Relaxed structures from a DFT study of As on Zn's site in Zn4SeS3 (P-43m)

They can include metastable forms and reference structures, such as a clean host or a free molecule. Learned potentials proposed many of the starting structures, and made any amorphous part.

A periodic cell (AsS18Se6Zn23, charge -1), relaxed in HSE06:
48
Lattice="-5.4591 -5.4591 5.4591 -5.4591 5.4591 5.4591 -5.4591 0 -10.9182" pbc="T T T"
Zn -6.877 1.376 -6.887
S -8.053 -2.577 -5.54
Se -5.396 0.046 -5.504
S -8.216 2.689 -5.504
Se -10.906 -5.452 -5.436
Zn -9.518 1.403 -4.058
Zn -6.778 -1.316 -4.049
As -9.016 -3.726 -3.554
S -5.386 -2.659 -2.74
S -8.172 0.032 -2.722
S -2.699 -0.018 -2.737
S -10.959 2.68 -2.745
S -5.404 2.676 -2.721
S -11.011 -2.567 -2.612
Zn -7.149 -3.774 -1.691
Zn -4.001 -1.388 -1.373
Zn -12.35 1.359 -1.419
Zn -6.84 1.411 -1.385
Zn -9.568 3.918 -1.357
Zn -9.5 -1.326 -1.339
Se -5.443 -0.01 0.007
S -8.196 -2.655 0.075
Se -10.95 0.034 0.055
S -8.18 2.669 0.053
Zn -12.273 -1.539 1.343
Zn -6.814 4.096 1.341
Zn -9.459 -4.076 1.411
Zn -4.044 1.407 1.386
Zn -6.827 -1.381 1.453
Zn -9.506 1.38 1.46
S -5.457 -2.746 2.748
S -2.724 -0.011 2.693
S -5.468 2.714 2.692
S -8.185 -0.015 2.776
S -13.477 -0.363 2.897
Zn -4.074 -1.384 4.027
Zn -6.83 -4.119 4.097
Zn -9.585 -1.357 4.113
Zn -6.857 1.419 4.06
Zn -4.152 4.071 4.077
S -8.2 -2.723 5.438
Se -11.022 0.111 5.367
Se -5.46 -0.001 5.456
S -8.202 2.693 5.477
Zn -6.913 -1.372 6.833
Zn -9.583 1.353 6.829
Zn -6.832 4.063 6.789
S -8.246 -0.008 8.188

A periodic cell (AsS18Se6Zn23, charge -2, net moment 1 μB), relaxed in HSE06:
48
Lattice="-5.4591 -5.4591 5.4591 -5.4591 5.4591 5.4591 -5.4591 0 -10.9182" pbc="T T T"
Zn -6.798 1.456 -6.992
Zn -9.474 -1.328 -6.882
Se -5.389 0.044 -5.558
S -8.241 2.659 -5.578
S -8.201 -2.598 -5.5
Se -10.846 -5.341 -5.39
Zn -6.851 -1.328 -4.154
Zn -9.53 1.41 -4.078
As -8.665 -4.399 -3.146
S -10.979 -2.568 -2.751
S -5.359 -2.529 -2.758
S -11.025 2.645 -2.772
S -8.191 0.032 -2.739
S -2.626 0.029 -2.743
S -5.335 2.587 -2.748
Zn -7.013 -3.673 -1.549
Zn -9.608 -1.324 -1.399
Zn -3.975 -1.296 -1.393
Zn -12.469 1.441 -1.36
Zn -6.858 1.405 -1.404
Zn -9.647 3.777 -1.321
Se -5.437 0.037 0.019
S -8.218 -2.525 0.108
Se -11.022 0.044 0.057
S -8.203 2.581 0.126
Zn -9.394 -4.105 1.34
Zn -12.242 -1.677 1.26
Zn -1.343 -1.321 1.32
Zn -6.845 4.091 1.308
Zn -4.033 1.463 1.383
Zn -6.85 -1.292 1.488
Zn -9.593 1.356 1.515
S -5.458 -2.662 2.74
S -2.712 0.046 2.66
S -5.472 2.771 2.687
S -8.215 0.035 2.828
S -13.255 -0.879 3.117
Zn -6.787 -4.045 4.117
Zn -9.612 -1.371 4.083
Zn -6.862 1.484 4.067
Se -11.034 0.149 5.348
S -8.205 -2.664 5.438
Se -5.486 0.039 5.421
S -8.202 2.773 5.469
Zn -9.605 1.433 6.816
Zn -6.905 -1.313 6.876
S -8.294 0.057 8.167
Zn -9.622 -1.318 9.545

A periodic cell (AsS18Se6Zn23, charge -3), relaxed in HSE06:
48
Lattice="-5.4591 -5.4591 5.4591 -5.4591 5.4591 5.4591 -5.4591 0 -10.9182" pbc="T T T"
Zn -6.775 1.413 -6.987
Zn -9.462 -1.32 -6.876
S -8.231 2.668 -5.645
S -8.279 -2.656 -5.492
Se -10.847 -5.314 -5.423
Se -5.569 0.033 -5.368
Zn -6.989 -1.422 -4.057
Zn -9.505 1.49 -4.068
Zn -12.299 -1.336 -4.017
As -8.78 -4.799 -2.923
S -10.994 2.752 -2.786
S -10.921 -2.629 -2.748
S -5.513 -2.641 -2.673
S -2.632 -0.041 -2.728
S -8.225 0.084 -2.708
S -5.174 2.505 -2.743
Zn -9.713 4.307 -1.572
Zn -7.137 -3.904 -1.454
Zn -9.594 -1.32 -1.407
Zn -4.103 -1.305 -1.416
Zn -12.43 1.526 -1.38
Zn -6.959 1.624 -1.441
Se -10.98 0.098 -0.003
Se -5.507 0.117 -0.025
S -8.219 -2.524 0.112
S -8.331 2.724 0.12
Zn -12.049 -1.76 1.079
Zn -9.339 -4.186 1.295
Zn -1.348 -1.315 1.265
Zn -6.86 4.018 1.328
Zn -4.037 1.454 1.36
Zn -6.857 -1.251 1.459
Zn -9.605 1.429 1.511
S -2.713 0.035 2.632
S -5.475 -2.64 2.723
S -5.446 2.759 2.708
S -8.223 0.069 2.817
S -12.942 -1.209 3.004
Zn -6.815 -4.05 4.086
Zn -9.587 -1.382 4.061
Zn -6.87 1.491 4.078
Se -11.014 0.082 5.399
Se -5.468 0.069 5.438
S -8.247 2.791 5.441
S -8.173 -2.653 5.456
Zn -9.603 1.436 6.822
S -8.239 0.082 8.154
Zn -9.591 -1.279 9.526

A periodic cell (AsS18Se6Zn23, charge +3), relaxed in DD-RSH-CAM:
48
Lattice="-5.4591 -5.4591 5.4591 -5.4591 5.4591 5.4591 -5.4591 0 -10.9182" pbc="T T T"
Zn -6.939 -1.458 -9.433
Zn -6.922 1.285 -6.795
S -8.179 2.731 -5.479
Se -10.889 -5.429 -5.427
Se -10.905 0.026 -5.45
Se -5.468 -0.014 -5.427
S -8.258 -2.822 -5.35
As -9.531 -4.092 -4.075
Zn -9.508 1.405 -4.055
Zn -6.789 -1.349 -3.917
S -10.81 -2.817 -2.807
S -8.181 0.034 -2.725
S -2.711 0.002 -2.697
S -10.931 2.729 -2.723
Zn -12.258 1.281 -1.479
Zn -4.051 -1.375 -1.376
Zn -6.836 1.416 -1.374
Zn -6.771 -3.929 -1.324
Zn -9.379 -1.35 -1.336
Zn -9.601 3.993 -1.321
S -8.197 -2.751 0.04
Se -10.887 -0.008 -0.021
Se -5.469 -0.004 0.005
S -8.168 2.763 -0.016
Zn -12.233 -1.465 1.309
Zn -6.855 -1.384 1.407
Zn -9.458 1.401 1.387
Zn -4.123 1.406 1.41
Zn -6.861 4.092 1.403
Zn -9.524 -4.063 1.457
S -5.443 -2.762 2.701
S -10.936 -2.709 2.74
S -8.171 0.003 2.73
S -2.761 -0.013 2.742
S -13.713 0.099 2.654
S -10.863 2.721 2.722
S -5.479 2.767 2.751
Zn -6.934 -3.95 3.993
Zn -9.515 -1.376 4.035
Zn -4.186 -1.358 3.999
Zn -6.863 1.404 4.048
Se -10.938 -0.011 5.422
S -8.158 2.752 5.448
S -8.23 -2.747 5.466
Zn -6.923 -1.354 6.724
Zn -9.521 1.398 6.785
S -8.188 -0.016 8.147
Zn -9.44 -1.458 9.439

A periodic cell (AsS18Se6Zn23, charge +2, net moment 1 μB), relaxed in DD-RSH-CAM with forces of up to 0.23 eV/Å left:
48
Lattice="-5.4591 -5.4591 5.4591 -5.4591 5.4591 5.4591 -5.4591 0 -10.9182" pbc="T T T"
Zn -6.911 -1.436 -9.45
Zn -6.913 1.335 -6.804
S -8.183 -2.732 -5.47
Se -10.913 0.014 -5.451
S -8.193 2.733 -5.454
Se -10.903 -5.438 -5.441
Se -5.46 -0.002 -5.443
Zn -9.515 1.392 -4.052
As -9.501 -4.04 -4.037
Zn -6.811 -1.362 -3.979
S -10.947 -2.717 -2.715
S -8.187 0.011 -2.724
S -2.711 -0.002 -2.705
S -10.916 2.732 -2.729
S -5.461 2.728 -2.719
Zn -12.27 1.329 -1.455
Zn -6.804 -3.988 -1.351
Zn -14.916 -1.437 -1.45
Zn -9.449 -1.362 -1.352
Zn -4.057 -1.382 -1.383
Zn -6.846 1.403 -1.383
Zn -9.565 4.006 -1.336
S -8.197 -2.742 0.017
Se -10.904 0.004 -0.001
Se -5.465 -0.002 0.006
S -8.172 2.74 0.001
Zn -12.25 -1.456 1.348
Zn -9.511 -4.066 1.435
Zn -6.863 -1.384 1.399
Zn -9.483 1.403 1.405
Zn -4.103 1.409 1.403
Zn -6.854 4.076 1.404
S -5.455 -2.742 2.708
S -13.64 -0.011 2.727
S -8.179 0.002 2.734
S -2.748 0.005 2.734
S -10.892 2.727 2.728
S -5.467 2.755 2.753
Zn -6.911 -3.976 4.014
Zn -9.519 -1.384 4.045
Zn -4.142 -1.36 4.008
Zn -6.861 1.401 4.056
Se -10.925 -0.007 5.442
S -8.216 -2.736 5.465
S -8.164 2.751 5.454
Zn -6.917 -1.356 6.781
Zn -9.524 1.411 6.811
S -8.198 0.008 8.169

A periodic cell (AsS18Se6Zn23, charge +1), relaxed in DD-RSH-CAM with forces of up to 0.12 eV/Å left:
48
Lattice="-5.4591 -5.4591 5.4591 -5.4591 5.4591 5.4591 -5.4591 0 -10.9182" pbc="T T T"
Zn -6.877 -1.415 -9.481
Zn -6.922 1.35 -6.823
S -8.151 -2.661 -5.616
Se -5.454 -0.009 -5.473
S -8.212 2.715 -5.451
Se -10.863 -5.393 -5.407
Zn -6.845 -1.392 -4.065
Zn -9.524 1.367 -4.068
As -9.432 -3.98 -3.978
S -10.905 2.717 -2.756
S -11.073 -2.667 -2.695
S -8.202 -0.029 -2.743
S -2.707 -0.023 -2.715
S -5.44 2.675 -2.732
Zn -12.28 1.355 -1.465
Zn -6.847 -4.076 -1.392
Zn -14.936 -1.414 -1.418
Zn -9.529 -1.393 -1.391
Zn -4.077 -1.404 -1.406
Zn -6.867 1.373 -1.407
Zn -9.545 3.969 -1.339
S -8.209 -2.755 -0.03
Se -10.931 -0.005 -0.001
Se -5.471 -0.013 -0.006
S -8.178 2.686 0.024
Zn -9.494 -4.093 1.4
Zn -12.255 -1.491 1.365
Zn -6.893 -1.399 1.366
Zn -9.523 1.38 1.416
Zn -4.101 1.415 1.379
Zn -6.853 4.049 1.392
S -5.486 -2.736 2.689
S -8.192 -0.013 2.729
S -2.748 0.019 2.691
S -10.938 2.715 2.718
S -13.582 -0.173 2.789
S -5.46 2.746 2.753
Zn -6.886 -4.015 4.03
Zn -9.538 -1.405 4.034
Zn -4.13 -1.352 3.966
Zn -6.866 1.393 4.051
S -8.218 -2.739 5.439
Se -5.471 -0.008 5.447
S -8.169 2.752 5.446
Se -10.916 -0.016 5.451
Zn -6.948 -1.351 6.794
Zn -9.533 1.42 6.817
S -8.226 0.025 8.171

A periodic cell (AsS18Se6Zn23, net moment 1 μB), relaxed in DD-RSH-CAM:
48
Lattice="-5.4591 -5.4591 5.4591 -5.4591 5.4591 5.4591 -5.4591 0 -10.9182" pbc="T T T"
Zn -6.914 1.357 -6.845
S -8.102 -2.593 -5.621
Se -5.43 0.021 -5.471
S -8.212 2.717 -5.47
Se -10.816 -5.359 -5.36
Zn -6.829 -1.362 -4.055
Zn -9.521 1.397 -4.063
As -9.127 -3.672 -3.678
S -10.924 2.719 -2.753
S -5.465 -2.723 -2.72
S -8.193 0.006 -2.729
S -2.703 -0.012 -2.713
S -5.433 2.689 -2.731
S -11.069 -2.609 -2.649
Zn -12.302 1.363 -1.453
Zn -6.839 -4.069 -1.378
Zn -9.523 -1.363 -1.37
Zn -4.053 -1.395 -1.393
Zn -6.856 1.395 -1.393
Zn -9.553 3.97 -1.35
S -8.194 -2.73 -0.009
Se -10.933 0.024 0.029
Se -5.46 -0.002 0.004
S -8.178 2.696 0.037
Zn -9.474 -4.077 1.411
Zn -12.277 -1.485 1.363
Zn -6.874 -1.394 1.39
Zn -9.519 1.396 1.438
Zn -4.071 1.426 1.388
Zn -6.845 4.057 1.406
S -5.494 -2.738 2.713
S -8.187 -0.005 2.743
S -2.735 0.009 2.681
S -5.453 2.738 2.746
S -13.535 -0.195 2.848
Zn -4.12 -1.352 3.968
Zn -6.811 -4.106 4.105
Zn -9.53 -1.402 4.051
Zn -6.859 1.41 4.063
Zn -4.108 4.103 4.105
S -8.2 -2.743 5.427
Se -10.895 -0.003 5.478
Se -5.465 -0.001 5.455
S -8.174 2.746 5.462
Zn -6.947 -1.356 6.803
Zn -6.81 4.105 6.811
Zn -9.518 1.43 6.857
S -8.229 0.008 8.188

A periodic cell (AsS18Se6Zn23, charge -1), relaxed in DD-RSH-CAM with forces of up to 0.15 eV/Å left:
48
Lattice="-5.4591 -5.4591 5.4591 -5.4591 5.4591 5.4591 -5.4591 0 -10.9182" pbc="T T T"
Zn -6.874 1.371 -6.896
S -8.064 -2.587 -5.529
Se -5.4 0.045 -5.501
S -8.216 2.687 -5.513
Se -10.894 -5.437 -5.421
Zn -9.518 1.407 -4.059
Zn -6.782 -1.322 -4.043
As -9.012 -3.714 -3.549
S -5.38 -2.66 -2.737
S -8.172 0.036 -2.723
S -2.694 -0.019 -2.733
S -10.967 2.677 -2.742
S -5.404 2.677 -2.723
S -11.002 -2.574 -2.626
Zn -7.131 -3.786 -1.673
Zn -3.998 -1.388 -1.367
Zn -12.36 1.352 -1.418
Zn -6.841 1.415 -1.385
Zn -9.573 3.918 -1.357
Zn -9.495 -1.333 -1.344
Se -10.948 0.032 0.05
Se -5.444 -0.008 0.006
S -8.194 -2.655 0.08
S -8.182 2.67 0.054
Zn -12.273 -1.54 1.337
Zn -6.816 4.102 1.335
Zn -9.457 -4.08 1.413
Zn -4.044 1.407 1.386
Zn -6.823 -1.38 1.455
Zn -9.505 1.374 1.461
S -5.458 -2.75 2.75
S -2.727 -0.017 2.691
S -5.469 2.72 2.687
S -8.182 -0.015 2.78
S -13.484 -0.354 2.889
Zn -4.076 -1.389 4.03
Zn -6.828 -4.118 4.103
Zn -9.592 -1.352 4.109
Zn -6.853 1.422 4.059
Zn -4.155 4.075 4.082
S -8.207 -2.721 5.431
Se -11.033 0.125 5.355
Se -5.458 0.001 5.455
S -8.198 2.692 5.481
Zn -6.913 -1.375 6.827
Zn -9.586 1.353 6.826
Zn -6.827 4.067 6.79
S -8.252 -0.015 8.182

A periodic cell (AsS18Se6Zn23, charge -2, net moment 1 μB), relaxed in DD-RSH-CAM:
48
Lattice="-5.4591 -5.4591 5.4591 -5.4591 5.4591 5.4591 -5.4591 0 -10.9182" pbc="T T T"
Zn -6.79 1.455 -7.002
Zn -9.475 -1.331 -6.876
Se -5.395 0.043 -5.557
S -8.24 2.658 -5.586
S -8.225 -2.615 -5.479
Se -10.841 -5.326 -5.385
Zn -6.86 -1.335 -4.151
Zn -9.528 1.414 -4.077
As -8.677 -4.413 -3.151
S -10.962 -2.581 -2.777
S -5.36 -2.529 -2.758
S -11.031 2.643 -2.769
S -5.33 2.583 -2.753
S -8.19 0.034 -2.739
S -2.619 0.027 -2.739
Zn -7.009 -3.685 -1.544
Zn -9.606 -1.332 -1.409
Zn -3.975 -1.293 -1.389
Zn -12.481 1.439 -1.354
Zn -6.861 1.414 -1.407
Zn -9.647 3.778 -1.318
Se -11.022 0.042 0.049
Se -5.439 0.043 0.018
S -8.219 -2.524 0.106
S -8.207 2.577 0.132
Zn -9.387 -4.114 1.337
Zn -12.24 -1.677 1.258
Zn -1.335 -1.315 1.321
Zn -6.846 4.094 1.301
Zn -4.033 1.465 1.387
Zn -6.848 -1.288 1.487
Zn -9.599 1.348 1.519
S -5.457 -2.66 2.739
S -2.713 0.041 2.662
S -5.472 2.779 2.685
S -8.214 0.034 2.833
S -13.239 -0.871 3.131
Zn -6.787 -4.039 4.119
Zn -9.621 -1.369 4.08
Zn -6.861 1.49 4.065
Se -11.033 0.158 5.348
S -8.21 -2.66 5.436
Se -5.485 0.045 5.419
S -8.197 2.779 5.473
Zn -9.601 1.438 6.816
Zn -6.902 -1.314 6.87
S -8.295 0.052 8.164
Zn -9.624 -1.312 9.551

A periodic cell (AsS18Se6Zn23, charge -3), relaxed in DD-RSH-CAM with forces of up to 0.11 eV/Å left:
48
Lattice="-5.4591 -5.4591 5.4591 -5.4591 5.4591 5.4591 -5.4591 0 -10.9182" pbc="T T T"
Zn -6.762 1.405 -7.002
Zn -9.464 -1.321 -6.869
S -8.226 2.667 -5.658
S -8.308 -2.677 -5.473
Se -10.842 -5.295 -5.418
Se -5.584 0.025 -5.361
Zn -9.498 1.499 -4.066
Zn -7.005 -1.439 -4.05
Zn -12.291 -1.339 -4.021
As -8.79 -4.813 -2.933
S -10.897 -2.645 -2.77
S -5.163 2.495 -2.75
S -10.997 2.747 -2.777
S -5.517 -2.644 -2.666
S -2.624 -0.046 -2.722
S -8.222 0.089 -2.707
Zn -7.136 -3.918 -1.453
Zn -9.706 4.292 -1.55
Zn -9.589 -1.323 -1.416
Zn -4.109 -1.296 -1.412
Zn -12.441 1.524 -1.37
Zn -6.968 1.648 -1.449
Se -10.984 0.092 -0.008
Se -5.517 0.137 -0.031
S -8.217 -2.523 0.108
S -8.351 2.73 0.121
Zn -12.036 -1.776 1.078
Zn -9.328 -4.202 1.281
Zn -1.335 -1.311 1.265
Zn -6.861 4.016 1.323
Zn -4.037 1.457 1.361
Zn -6.855 -1.242 1.456
Zn -9.618 1.421 1.514
S -2.714 0.029 2.63
S -5.475 -2.634 2.72
S -5.445 2.765 2.71
S -8.223 0.073 2.819
S -12.929 -1.202 3.011
Zn -6.816 -4.041 4.086
Zn -9.597 -1.378 4.056
Zn -6.87 1.498 4.08
Se -11.014 0.088 5.403
Se -5.466 0.078 5.44
S -8.247 2.802 5.444
S -8.178 -2.645 5.453
Zn -9.598 1.442 6.824
S -8.235 0.079 8.15
Zn -9.59 -1.269 9.532
